We ran r²SCAN+rVV10 on Cl7 Cs1 Mn1 W1 [P4_2/mmc] and found that its ρ_calc is 3.97 g/cm3 and its cohesive energy per atom is 3.72 eV per atom. When GaPO4 [Cmm2] is calculated with r2SCAN meta-GGA, the ρ_calc is 2.06 g/cm3, the energy relative to the most stable decomposition products is 32 meV atom⁻¹ and the cohesive energy per atom is 5.21 eV per atom. As measured, GaPO4 (P3121) has a density of 3570 kg/m³. When C2 O6 Rb2 Sn1 [R-3m] is calculated with r2SCAN meta-GGA, the ρ_calc is 3.94 g/cm3 and the cohesive energy per atom is 4.99 eV per atom. When Mg3Zr5Cu2Cd2 [F-43m] (no spin) is calculated with r2SCAN meta-GGA, the ρ_calc is 5.86 g/cm3, the cohesive energy per atom is 3.69 eV per atom and the total DOS at the Fermi energy is 0.496 per eV per atom. When Fe1 O1 [Immm] is calculated with r²SCAN+U+rVV10, the ρ_calc is 5.90 g/cm3 and the energy relative to the most stable decomposition products is 22 meV atom⁻¹. In experiments on Fe1 O1 (wüstite, Fm-3m), the density is 5.7 g/cm³. We ran r²SCAN+rVV10 on Ba1 Cl3 Li1 [Cmcm] and found that its ρ_calc is 3.46 g/cm3, its energy relative to the most stable decomposition products is 40 meV atom⁻¹ and its cohesive energy per atom is 4.18 eV per atom. We ran r2SCAN meta-GGA on alpha-cristobalite BeF2 [P41212] and found that its ρ_calc is 2.23 g/cm3, its energy relative to the most stable decomposition products is 5 meV atom⁻¹ and its cohesive energy per atom is 5.35 eV per atom. Experimentally, BeF2 (amorphous) has a density of 1.986 g/cm³ (298 K). Experimentally, BeF2 (phase not stated) has a cohesive energy of 359.4 kcal/mol (experimental atomization energy per formula unit). We ran r2SCAN meta-GGA on Cu1 Mn1 Zn1 [I4mm] and found that its ρ_calc is 7.64 g/cm3, its cohesive energy per atom is 2.94 eV per atom and its total DOS at the Fermi energy is 0.39 per eV per atom. When Li3 Mn4 O8 [P2] is calculated with r²SCAN+U, the ρ_calc is 4.34 g/cm3, the energy relative to the most stable decomposition products is 86 meV atom⁻¹ and the total DOS at the Fermi energy is 0.13 per eV per atom. We ran r²SCAN+rVV10 on La2SeI4 [C2/m] and found that its ρ_calc is 5.85 g/cm3, its energy relative to the most stable decomposition products is 28 meV atom⁻¹ and its cohesive energy per atom is 4.31 eV per atom. When Ba3 Ge1 O9 Si2 [P1] is calculated with r2SCAN meta-GGA, the ρ_calc is 4.37 g/cm3, the energy relative to the most stable decomposition products is 34 meV atom⁻¹ and the cohesive energy per atom is 5.95 eV per atom. When B1 N1 [R3m] is calculated with vdW-DF-cx, the ρ_calc is 3.47 g/cm3 and the energy relative to the most stable decomposition products is 14 meV atom⁻¹. Experimentally, B1 N1 (phase not stated) has a density of 2.3 g/cm³ (ceramic, 298 K).